DFT results

When Al₇Ni₁₆Zr₆(331) surface in Fm3̄m, cubic (no spin) is calculated with DFT (r2SCAN), the surface energy γ is 2.25 J/m^2.